First-principles data

Formula	Symmetry	Functional	Remark	ΔHf [eV per atom]	experiment
HfMnCrO6	P312, trigonal	GGA-PBEsol	-	-2.4	-
La2Rh2PdGa3	Amm2	r²SCAN	-	-0.9	-
Mo3Pt5	Cmmm, orthorhombic	GGA-PBEsol	-	-0.2	-
Y2MoCo2	Immm, orthorhombic	r²SCAN	-	0.0	-
AuZn2Pb	P4/mmm	SCAN	-	0.0	-
Sc4CSb2	I4/mmm	HSE	-	-1.0	-
Au2HgSiSe3Te	Cm, monoclinic	HSE	doubtful: it includes the strain energy of another functional's geometry	-0.2	-
TiZnSn	P63/mmc, hexagonal	GGA-PBEsol	-	-0.2	-
TiNbAlC	P-3m1, trigonal	GGA-PBEsol	-	-0.7	-
VCu	P4/mmm, tetragonal	HSE	-	0.2	-
Ca2ZrSnO6	Pmm2	r2SCAN+rVV10	doubtful: it includes the strain energy of another functional's geometry	-3.0	-
Y2GaAl4Si	Amm2	HSE	-	-0.5	-
HfZr2S6	C2/m	r2SCAN+D3(BJ)	-	-1.9	-
AgBiS2	P4mm	r²SCAN	-	-0.2	AgBiS2 (phase not stated): formation enthalpy -118.6 kJ/mol (298 K, EMF)
PuGa3	Pm-3m	PET-OMat-S (machine-learned potential)	-	-0.4	-
KDyTe2	R-3m, rhombohedral	r²SCAN	-	-1.6	-
TaVGe	P-62m, hexagonal	DFT-LDA	doubtful: it includes the strain energy of another functional's geometry	-0.4	-
Zr3Cu	Pm-3m, cubic	PET-OMat-S (machine-learned potential)	-	0.0	-
BaNiBr6	R-3m, rhombohedral	DFT-LDA	-	-1.4	-
CoCuAl2	I4/mmm, tetragonal	PET-OMat-S (machine-learned potential)	-	-0.4	-
CrZn	P4/mmm, tetragonal	RPA@PBEsol	not the ground state; doubtful: it includes the strain energy of another functional's geometry	0.2	-
Rh2CoGe	I4/mmm, tetragonal	SevenNet-l3i5 (machine-learned potential)	-	-0.3	-
Li4UO5	I4/m	HSE	-	-2.6	formation enthalpy -2639.4 kJ/mol (298.15 K, solution calorimetry)
SrCaPt2O6	C2/m	r²SCAN	-	-1.8	-
Ti2VW3	P4/mmm	RPA@r2SCAN	-	0.1	-
CuGe4Se3Te2	I4mm, tetragonal	r²SCAN	-	0.0	-
ZrTiPd2Si4	Pm, monoclinic	PET-OMAD-S (machine-learned potential)	-	-0.6	-
ordered W0.5Mo0.5Te2	Amm2, orthorhombic	BEEF-vdW	-	-0.1	-
Sb2S2Se	R-3m, rhombohedral	r2SCAN+D3(BJ)	-	-0.3	-
Cs2TlBr3	Immm, orthorhombic	DFT-LDA	doubtful: it includes the strain energy of another functional's geometry	-1.7	-
Nb3TiC2Sn2	P3m1, trigonal	r²SCAN	-	-0.6	-
Ni3AuO	Pm-3m	GGA-PBEsol	-	-0.2	-